Simulation summary

formula & case & functional & remark & ¹⁷O QCC (C_Q) [MHz] \\
\hline
amorphous InGaZnO$_{4}$ with a low mass density of 5.53 g cm⁻³ & O atom (bonded to 2 In and 1 Ga; 2.68 Å from the defect) at an O vacancy holding two H (charge +2; as one H on metal and a hydroxyl; the missing O was bonded to 1 In, 1 Ga and 1 Zn; nearest metals Zn at 1.9 Å, In at 2.1 Å, Ga at 2.7 Å, Zn at 3.4 Å and Zn at 3.4 Å) & LAK on r2SCAN geometries & such values missed their lab check; a learned potential made the glass & 5.14 \\